With DFT (r2SCAN), we obtain for orthorhombic ZrPb in Cmcm, #63 a formation enthalpy of -0.20 eV atom⁻¹. With DFT (r2SCAN), we obtain for Pt3GaGe5 in Imm2 a formation enthalpy of -0.36 eV atom⁻¹. Calculations on β-MgSO₄ with DD-RSH-CAM yield a computed band gap Eg of 10.85 eV. Calculations on trigonal MgIr₂O₆ in P321, #150 with DFT (r2SCAN) yield a V/N of 10.2 A^3/atom. With evGW0, we obtain for LaTaO4 in I41/a a computed band gap Eg of 7.79 eV. Calculations on a (201) slab of monoclinic Li₃Ag₂AuGa₆O₁₂ in C2/m, #12 with DFT (r2SCAN) yield an E_surf of 1.03 J m⁻². With r²SCAN+D4, we obtain for the (011) surface of (C16H17ONTe)(C16H17O2N) in P1 an E_surf of 0.07 J m⁻². With DFT (r2SCAN), we obtain for Lu15NiScTi7O40 in P1 a mass per unit volume of 6.99 g cm⁻³, an energy above the convex hull of competing phases of 91 meV/atom and an E_coh per atom of 6.93 eV atom⁻¹. Calculations on a (100) slab of monoclinic Ca₂LaGa₃HfSi₂O₁₄ in C2, #5 (atoms: as cut, against: SiC) with DFT (r2SCAN) yield an ionization potential (semilocal DFT) of 6.98 eV, a depth of the conduction band minimum below the vacuum level in semilocal DFT of 2.20 eV, an electron barrier height from cubic SiC without a hybrid functional of 2.28 eV, a valence-band offset ΔEv seen by holes from cubic SiC (semilocal DFT) of 0.78 eV and a limiting band-offset barrier for carriers from cubic SiC (non-hybrid DFT) of 0.78 eV. With DFT (r2SCAN), we obtain for a (210) slab of o-Fe₃B a WF of 3.74 eV. Calculations on a neutral vacant N site (VN) in tetragonal Mn₅FeCr₆N₁₂ in P4/mmm, #123 (N-rich) with DFT (r2SCAN) yield a formation energy of 0.34 eV. Calculations on Ga2IrO6 in Pnnm with DFT (r2SCAN) yield a mass per unit volume of 7.36 g cm⁻³, an energy above the convex hull of competing phases of 118 meV/atom, an E_coh per atom of 4.68 eV atom⁻¹ and a DOS at EF of 0.37 per eV per atom.